First-principles data

## perovskite SrZrO<sub>3</sub> with 1 N_O and 1 F_O substitutions in 8 formula units, lowest arrangement found, stress-free, space group P1, pseudocubic axes a ≤ b ≤ c
PBEsol results
remark: not checked against measurements; includes local shifts around the defects
mean polar displacement of Zr along a: 0.010 Å
mean polar displacement of Zr along b: 0.008 Å
mean polar displacement of Zr along c: 0.001 Å

## perovskite BaZrO3 with 1 Ga for Zr and 1 interstitial H in 8 formula units, lowest arrangement found, stress-free, space group Pm, pseudocubic axes a ≤ b ≤ c
r²SCAN+rVV10 results
remark: not checked against measurements; its symmetry isn't settled; includes local shifts around the defects
mean polar displacement of Zr along a: 0.006 Å
mean polar displacement of Zr along b: 0.000 Å
mean polar displacement of Zr along c: 0.028 Å
ionic polarization from formal charges: 0.8 μC/cm²

## SrZrO<sub>3</sub> perovskite (2 N_O + 1 O vacancy per 8 f.u.), lowest arrangement found, stress-free, space group P1, pseudocubic axes a ≤ b ≤ c
r²SCAN+rVV10 results
remark: not checked against measurements; includes local shifts around the defects
mean polar displacement of Zr along a: 0.008 Å
mean polar displacement of Zr along b: 0.005 Å
mean polar displacement of Zr along c: 0.017 Å

## perovskite BaZrO3 with 1 C for Zr in 8 formula units, stress-free, space group Cm, pseudocubic axes a ≤ b ≤ c
PBEsol results
remark: not checked against measurements; includes local shifts around the defects
mean polar displacement of Zr along a: 0.061 Å
mean polar displacement of Zr along b: 0.045 Å
mean polar displacement of Zr along c: 0.045 Å